1. ZrSiO4 [I41/amd], La on Zr's site next to a vacancy of O, in its lowest form at each charge: HSE06 (remark: not checked against measurements) defect relaxation volume in charge state +1 at EF = E_VBM 14.0 Å³, relaxation volume of the defect with charge +1, electron chemical potential at the CBM 18.4 Å³, slope of defect formation energy vs. (001) biaxial tensile strain, charge state +1, Fermi level at VBM -181 meV/%, lowest slope of formation energy vs. tensile strain among defect orientations, uniaxial stress along [100], charge +1, Fermi level at the valence band maximum -105 meV/%, max ∂E_form/∂ε for [100] uniaxial stress, tension positive, maximum taken over orientations, charge state q = +1, εF = VBM -68 meV/%
2. one Hf atom on a perfect GaS monolayer without a substrate, at its most stable site: r2SCAN+rVV10 (remark: a lower state that displaces an atom of the sheet isn't counted) vertical distance from the sheet midplane 0.50 Å, q_Bader(Hf) 1.42 e, d_min(Hf–S) 2.77 Å
3. elementary step Al(CH3)3* → Al(CH3)2* + CH3* on IrAl(110) (Al/Ir termination) precovered with 7.8 CH3 per nm², simulation cell of 1.02 nm² in the surface plane: RPBE//rev-vdW-DF2 (remark: this method puts whole depositions too far uphill; an adsorbed state may be short-lived) surface reaction energy ΔE, each adsorbate in its own cell 2.55 eV
4. bare Cu(111) slab, surface Cu atom (bonded to 9 Cu, and to Cl of the adsorbate; level with the adsorbate-free surface's top heavy atom; one of 2 alike) beside intact adsorbed SiCl3, coverage = 1.14/nm2: r2SCAN+rVV10 smallest bonded Cu–Cu distance 2.51 Å, largest bond length d(Cu–Cu) 2.55 Å, Cu–Cl(ads) bond length 2.72 Å